First-principles data

rhombohedral B5PAs3Sb (R3m, #160) ((10-10) plane strained biaxially by +2%) was studied in HSE, where its theoretical energy gap equals 0.83 eV.
tetragonal AlAuAg2 (P4/mmm, #123) was studied in MACE-MPA-0 (machine-learned potential), where its G_H equals 20.68 GPa, its polycrystalline Young's modulus (Hill) equals 57.63 GPa, its elastic stiffness constant C11 equals 125.3 GPa, its elastic stiffness constant C12 equals 65.07 GPa, its elastic stiffness constant C13 equals 83.91 GPa and its elastic stiffness constant C33 equals 98.12 GPa.
Within SCAN, trigonal HgPbS2 (P3m1, #156) is found to have a formation energy of -0.36 eV/atom.
orthorhombic GaPb2AgS4 (Pmn21, #31) was studied in GGA-PBEsol, where its hole effective mass (harmonic mean over directions) equals 0.749 m₀.